* Sb₂(AsO₄)(PO₄) (P2₁/m, #11): r²SCAN theoretical E_g 4.05 eV
* PtIn (P6/mmm, #191): r²SCAN+rVV10 formation energy -0.58 eV per atom
* rock-salt sodium hydride: HSE theoretical E_g 4.83 eV
* Na₄InO₂F₃ (R3̄m, #166), temperature: 300: Boltzmann equation in PET-MAD (on a structure that the potential relaxed and DFT didn't) average lattice thermal conductivity at 300 K from the Boltzmann transport equation with a machine-learned potential 7.70 W/(m·K), direction-averaged LTC in the isotopically pure limit at 300 K (MLP-based phonon BTE) 7.70 W/(m·K), mode-averaged relative phonon linewidth ⟨Γ/ω⟩ (MLFF + BTE, 300 K) 2.3 %, MFP below which phonons contribute 50% of κ_lat at 300 K (ML potential, BTE) 13.1 nm